Computed values

F-terminated m-HfO$_{2}$($\bar{1}$11) (18.3 F nm⁻²), Al atom (bonded to 3 Cl, and to F of the surface) of intact adsorbed AlCl3, coverage = 0.76/nm2 by HSE06 ΔSCF on r2SCAN+rVV10 geometries (remark: its lab check passed, but had no case like this; the surface is metastable, as it has a lower form; its calibration, in a metal, may not carry over; a bond of the surface opens) => Al 2p3/2 binding energy (referenced to the vacuum level of the adsorbate-free surface, calibrated to one measured line) 82.21 eV
F-covered AlN(0001) (3 F per 4 topmost Al), surface Al atom (bonded to 3 N, and to O of the adsorbate; 1.8 Å below the adsorbate-free surface's top heavy atom; Al-N 1.86 to 1.88 Å, Al-adsorbate O 1.93 Å) beside intact adsorbed acetylacetone (enol), coverage = 1.00/nm2 by PBEsol ΔSCF on r2SCAN+rVV10 geometries (remark: its lab check passed, but had no case like this; the slab has an unscreened polarization field; the slab's own field lowers the top's lines by roughly 0.55 eV against the substrate's; its calibration, in a metal, may not carry over; a bond of the surface opens) => Al 2p3/2 binding energy (referenced to the vacuum level of the adsorbate-free surface, calibrated to one measured line) 80.31 eV
hydroxylated wurtzite ZnO(0001), with 5.6 bridging OH per nm², Al atom (in AlCl2; bonded to 2 Cl, and to 2 O of the surface) of reacted AlCl3 (split into AlCl2 (on O and Zn) and Cl (on Zn)), coverage 0.92 per nm² by r2SCAN ΔSCF on r2SCAN+rVV10 geometries (remark: its lab check passed, but had no case like this; the slab has an unscreened polarization field; the slab's own field lowers the top's lines by roughly 0.2 eV against the substrate's; its calibration, in a metal, may not carry over; other products may be lower) => Al 2p3/2 binding energy (referenced to the vacuum level of the adsorbate-free surface, calibrated to one measured line) 77.92 eV
uncovered (111) face of aluminum, surface Al atom (bonded to 9 Al, and to Al of the adsorbate; 0.1 Å above the adsorbate-free surface's top heavy atom) beside the adsorbed product of the step AlMe3 → AlMe2* + Me*, coverage = 0.91/nm2 by r2SCAN ΔSCF on r2SCAN+rVV10 geometries (remark: its lab check passed, but had no case like this; the product may have lower forms) => Al 2p3/2 BE (vs. E$_{F}$, one-point calibration to experiment) 72.45 eV, Al 2p3/2 binding energy shift relative to the substrate peak -0.20 eV, Al 2p3/2 BE shift from the substrate line (initial-state part only) -0.18 eV, Al 2p3/2 core-level shift from the substrate line (final-state part only) -0.02 eV
dehydrated a-SiO$_{2}$ (strained, exposed Si sites, 1.4 free OH nm⁻²), Al atom (in C2H6Al; bonded to 2 C, and to 2 O of the surface) of the adsorbed product of the step O-H* + AlMe3 → O-AlMe2* + CH4, coverage = 0.69/nm2 by PBEsol ΔSCF on r2SCAN+rVV10 geometries (remark: its lab check passed, but had no case like this; one small patch, and a learned potential made the glass; the surface is metastable, as it has a lower form; its calibration, in a metal, may not carry over; the product may have lower forms) => Al 2p3/2 binding energy (referenced to the vacuum level of the adsorbate-free surface, calibrated to one measured line) 78.93 eV
uncovered (110) face of tungsten, Al atom (bonded to 3 C, and to 3 W of the surface) of intact adsorbed AlMe3, coverage = 0.88/nm2 by r2SCAN ΔSCF on r2SCAN+rVV10 geometries (remark: its lab check passed, but had no case like this; its calibration, in a metal, may not carry over; at best metastable, as a reacted form is lower) => Al 2p3/2 BE (vs. E$_{F}$, one-point calibration to experiment) 72.16 eV
uncovered (111) face of copper, Al atom (in CH3Al; bonded to C, and to 3 Cu of the surface) of the adsorbed product of the step AlMe2* → AlMe* + Me* (earlier: AlMe3 monomer dissociates at its bond to Me), coverage = 1.14/nm2 by PBEsol ΔSCF on r2SCAN+rVV10 geometries (remark: its lab check passed, but had no case like this; its calibration, in a metal, may not carry over; the product may have lower forms) => Al 2p3/2 BE (vs. E$_{F}$, one-point calibration to experiment) 72.79 eV